When the etch step (*Si)2(*SiH)Si• + CHF3(g) → (*Si)2(*SiH)SiF + CHF2(g) (the dangling bond taking F from CHF3) on Si(100)-(2×1):H with one H per dimer atom (1.18 nm² slab model) is calculated with r2SCAN+rVV10, the change in the cell's outward dipole (at the transition state, from the surface before the step) is 0.25 e Å, the Hirshfeld charge of the reacting Si atom (at the transition state) is 0.08 e, the Hirshfeld charge of the reacting C atom (at the transition state) is 0.24 e, the Hirshfeld charge of the reacting F atom (at the transition state) is -0.16 e and the change in the cell's outward dipole (after the step, with any gaseous product gone, from the surface before the step) is -0.12 e Å.

When the etch step CH3F(g) → CH3 (on 1 As) + F (on 1 In) (CH3F breaking its C-F bond) on bare InAs(110) (1.57 nm² cell) is calculated with r2SCAN+rVV10, the change in the cell's outward dipole (at the transition state, from the surface before the step) is 0.00 e Å and the change in the cell's outward dipole (with the products adsorbed, from the surface before the step) is -0.11 e Å.